Calculated properties

crystal & space group & case & theory & remark & work function Φ [eV] \\
\hline
hexagonal Co₃SnTa₂(10-10) surface & P6₃/mmc & t_film = 4.3 Å & r2SCAN+rVV10 & - & 4.20 \\
Y2Pt2In & P4/mbm & (100) surface, 3.8 Å film & r²SCAN & - & 2.79 \\
Ni₆Sc₂Si & - & slab model of the (100) surface, approximately 8 Å thick, indexed in the ordered unit cell, with Pt on the outermost Ni sites & vdW-DF-cx & - & 4.33 \\
Sc2Co2Zn & Immm & (100) surface, 7.9 Å film & r²SCAN & - & 3.92 \\
Cr3CN & Cmcm & (110) surface, 7.9 Å film & GGA-PBEsol & - & 4.24 \\
tetragonal InRh₄Sn₆(100) surface & I-42m & t_film = 10.3 Å & HSE & - & 4.44 \\
tetragonal C₂CoSc(100) surface & P4/nmm & t_film = 8.3 Å & r²SCAN & - & 3.87 \\
tetragonal C₃HfTaV(100) surface & I4mm & t_film = 4.7 Å & HISS+SOC & - & 4.04 \\
rhombohedral HHfITe & R3m & nanosheet, thickness of 3 layers & LDA & doubtful & 2.66 \\
monoclinic In₃Rh₇(100) surface & C2/m & t_film = 13.7 Å & vdW-DF-cx & - & 4.50 \\
Ca4Mg & P-421c & (110) surface, 19.9 Å film & r²SCAN & - & 2.65 \\
Ca4S3 & R-3m & (10-11) surface, 3.4 Å film & N12 & - & 2.71 \\
orthorhombic MoNbW₂(010) surface & Immm & t_film = 9.0 Å & r2SCAN+SOC & - & 4.62 \\
rhombohedral InRuZr₆(10-10) surface & R-3 & t_film = 11.7 Å & r²SCAN & - & 3.58 \\
Fe3Ir & - & (100) film, about 8 Å thick ({0001} on the underlying hexagonal axes) & HSE & doubtful & 4.82 \\
tetragonal Mg₂NbPd₃(101) surface & P4/mmm & t_film = 14.1 Å & optB86b-vdW & - & 4.09 \\
Ca₄MgSr & - & slab model of the (110) surface, approximately 8 Å thick, indexed in the ordered unit cell, with Ba on the outermost Ca sites & AM05 & - & 0.84 \\
tetragonal Au₄Nb(101) surface & I4/mmm & t_film = 8.6 Å & r²SCAN & - & 4.77 \\
monoclinic Hf₂RuSi₂(010) surface & C2/m & t_film = 4.0 Å & HSE & - & 4.36 \\
AgO₃Se & - & neutral O-site vacancy (VO) (3-fold site) in a sheet, 20 atoms/cell & GGA-PBEsol & doubtful & 5.78 \\
hexagonal Al₃Ga₂IrSc₃(10-10) surface & P-62m & t_film = 23.0 Å & MGGAC & - & 3.76 \\
cubic MgNi₂Sb(110) surface & Fm-3m & t_film = 6.5 Å & HSE & - & 4.26 \\
orthorhombic Ag₃Au₂(010) surface & Fdd2 & t_film = 10.5 Å & r²SCAN & doubtful: a label or description may not fit the structure that was computed & 4.28 \\
Ca3Zn2As4 & C2/m & (010) surface, 6.2 Å film & r²SCAN & - & 3.51 \\